r²SCAN molecular dynamics gives the recoil ejection of O from the surface of chlorinated monoclinic HfO2(-111) with 2.3 terminal and 6.9 bridging Cl per nm² (single trajectory, 14.02 eV given to the O 2.20 Å lower than the top atom of the slab (3 O-Hf bonds to the surface), directed 50° off the outward normal along a random unobstructed azimuth, 1.31 nm² lateral cell, 0 K) (remark: may be off, as the trajectory didn't conserve energy well) a restoring force F acting on the recoiling O atom at 91.66 fs of 1.53 eV/Å, a restoring force F acting on the recoiling O atom at 111.91 fs of -0.26 eV/Å, a restoring force F acting on the recoiling O atom at 131.94 fs of 0.01 eV/Å and a restoring force F acting on the recoiling O atom at 152.13 fs of 0.05 eV/Å.